DFT results

BEEF-vdW gives LaCo<sub>2</sub>Ga [P6<sub>3</sub>/mmc] a formation energy from the elements of -0.28 eV atom⁻¹.
SevenNet-l3i5 (machine-learned potential) gives Nb<sub>2</sub>Pt [I4/mcm] a formation energy from the elements of -0.37 eV atom⁻¹.
PET-MAD-S 1.6 (machine-learned potential) predicts that MgCu3 [Pmmn] has a formation energy from the elements of -0.04 eV atom⁻¹.
DFT-r2SCAN gives ScTi<sub>2</sub>AlO<sub>6</sub> [R3] a formation energy from the elements of -3.32 eV atom⁻¹.
SCAN predicts that MgZn<sub>5</sub>Se<sub>2</sub>Te<sub>4</sub> [P3m1] (remark: doubtful: it includes the strain energy of another functional's geometry) has a formation energy from the elements of -0.62 eV atom⁻¹.
rev-vdW-DF2 gives tellurium disulfide (TeS<sub>2</sub>) [P6<sub>3</sub>/mmc] a formation energy from the elements of 0.18 eV atom⁻¹.
r²SCAN+D3(BJ) predicts that Li2SnBr6 [P-31m] has a formation energy from the elements of -1.42 eV atom⁻¹.
DFT-PBEsol predicts that Ta<sub>2</sub>W<sub>3</sub>Ru<sub>4</sub> [P-3m1] has a formation energy from the elements of 0.06 eV atom⁻¹.
DFT-PBEsol predicts that Hf<sub>4</sub>ZrC<sub>4</sub> [I4/m] has a formation energy from the elements of -0.94 eV atom⁻¹.
SOGGA predicts that Pb7SnS6Se2 [C2/m] (remark: doubtful: it includes the strain energy of another functional's geometry) has a formation energy from the elements of -0.50 eV atom⁻¹.
mBEEF gives Ti<sub>2</sub>Ru<sub>6</sub>C [Fm-3m] a formation energy from the elements of -0.32 eV atom⁻¹.
DFT-PBEsol gives CsYCl2Br2 [R3m] a formation energy from the elements of -2.07 eV atom⁻¹.
BEEF-vdW predicts that Ga<sub>5</sub>NAs<sub>3</sub>Sb [R3m] has a formation energy from the elements of -0.10 eV atom⁻¹.
RPA@r²SCAN predicts that Ca<sub>2</sub>Rh [I4/mmm] has a formation energy from the elements of -0.20 eV atom⁻¹.
DFT-PBEsol gives LaPtSn [F-43m] a formation energy from the elements of -0.92 eV atom⁻¹.
OFR2 gives Zr2Nb3CrN6 [P3m1] (remark: doubtful: it includes the strain energy of another functional's geometry) a formation energy from the elements of -1.36 eV atom⁻¹.